Formula; Space group; System; Theory; Remark; Result
As4Ca2Ga2Sr; C2/m, monoclinic; -; GGA-PBEsol; -; lowest zone-centre optic mode frequency (negative when imaginary) 71.48 cm⁻¹
CuHfMoTi; F-43m, cubic; -; PET-OMat-S (machine-learned potential); -; E_f -0.09 eV per atom
ordered Hf0.5Ti0.5N; Pmma, orthorhombic; -; GGA-PBEsol; -; elastic-constant Debye temperature T_D 598.1 K
MoPt2; Immm, orthorhombic; -3% uniaxial strain along [010], other dimensions held; HSE06; without LO-TO splitting; maximum zone-center phonon frequency (no LO-TO splitting) 205 cm⁻¹